Calculated properties

SevenNet-l3i5 (machine-learned potential) gives Ba2AgAuTe2F2 [P-4m2] (remark: without LO-TO splitting) a highest-frequency Γ mode without LO–TO splitting of 218 cm-1.

EAM (force field) gives orthorhombic TiCu6Al [Pmm2] (remark: doubtful: it relaxed to a cell whose proportions differ from the given one's by over 8%; without LO-TO splitting) a highest-frequency Γ mode without LO–TO splitting of 291 cm-1.

PBEsol gives tetragonal SrMgPd2Cd [I-4m2] (remark: without LO-TO splitting) a highest-frequency Γ mode without LO–TO splitting of 231 cm-1.

LDA predicts that orthorhombic H5NCl2 [Imm2] (remark: without LO-TO splitting) has a highest-frequency Γ mode without LO–TO splitting of 3074 cm-1.

SevenNet-l3i5 (machine-learned potential) gives orthorhombic CaZrO3 [Amm2] (remark: without LO-TO splitting) a highest-frequency Γ mode without LO–TO splitting of 590 cm-1.

LDA gives PuRh3 [Pm-3m] (remark: without LO-TO splitting) a highest-frequency Γ mode without LO–TO splitting of 183 cm-1.

PET-OMat-S (machine-learned potential) gives La3Ga [P4/mmm] (remark: without LO-TO splitting) a highest-frequency Γ mode without LO–TO splitting of 132 cm-1.

PET-MAD-S 1.6 (machine-learned potential) gives Ta2Nb5 [I4/mmm] (remark: without LO-TO splitting) a highest-frequency Γ mode without LO–TO splitting of 182 cm-1.

CHGNet 0.3.0 (machine-learned potential) gives AlB2-type HfB2 [P6/mmm] (+3% [0001] uniaxial strain) (remark: without LO-TO splitting) a highest-frequency Γ mode without LO–TO splitting of 647 cm-1.

PBEsol predicts that orthorhombic Sc2PSe [Pmmn] (remark: without LO-TO splitting) has a highest-frequency Γ mode without LO–TO splitting of 356 cm-1.

PET-MAD-S 1.6 (machine-learned potential) gives SnGe3C10 [R3m] (remark: without LO-TO splitting) a highest-frequency Γ mode without LO–TO splitting of 1260 cm-1.

PBEsol predicts that orthorhombic ZnSnO2 [Pmmn] (remark: without LO-TO splitting) has a highest-frequency Γ mode without LO–TO splitting of 500 cm-1.